Computed values

RPBE on rescaled rev-vdW-DF2 geometries run on one Mg atom filling a single Ti vacancy 5.1 Å beneath the Si/Ti-terminated (0001) facet of Ti5Si3 (remark: the same calculation in rev-vdW-DF2 missed its lab check on pure metals) finished: Mg-for-Ti substitution energy vs. solid magnesium and titanium = 1.34 eV